First-principles data

formula; space group; system; functional; result
molybdenum hemicarbide (Mo₂C); Pbcn, No. 60; Mn incorporated on the C sublattice; r2SCAN meta-GGA; "Mn Bader charge -0.72 e; local magnetic moment on Mn 0 μ_B; relaxation volume 10.3 Å³; d_min(Mn-Mo) 2.26 Å"
CNTi₂; I4₁/amd, No. 141; Mn at an interstitial site, an ordered alloy; r2SCAN meta-GGA; "Mn Bader charge 0.69 e; local magnetic moment on Mn 1.68 μ_B; relaxation volume 18.5 Å³; d_min(Mn-N) 1.89 Å; d_min(Mn-C) 1.90 Å; d_min(Mn-Ti) 2.19 Å"